{"compound": "isolated Cu atom on 2×1-reconstructed Si(100) with each dimer atom capped by one H", "system": "without surface reaction", "method": "HSE06+D3(BJ)//r2SCAN+rVV10", "remark": "the same calculation in r2SCAN+rVV10 missed its lab check; an atom lies within the surface", "binding energy against the free atom (positive if bound) [eV]": 1.74}